Computed values

| Formula | Case | Theory | Remark | Length of the H atom's shortest bond, to Ti [Å] | Bader charge of the H atom [e] |
|---|---|---|---|---|---|
| interstitial hydrogen in an m-HfO2(010) stack contacted on both sides by TiN(001) electrodes | at a depth of 3.1 Å into the electrode from interface 1, 9.4×10¹³ cm⁻² | DFT-r2SCAN | one site in one model | 1.71 | -0.37 |
| interstitial H in a stack of monoclinic ZrO2(010) between TiN(001) electrodes with 5.5 extra O per nm² | at a depth of 3.3 Å into the electrode from interface 1, 9.2×10¹³ cm⁻² | DFT-r2SCAN | one site in one model; only metastable here | 1.75 | -0.40 |